Pb2AuI7 (100) surface [P-1], 12.9 Å film by HSE06 hybrid DFT → surface energy γ 0.04 J/m2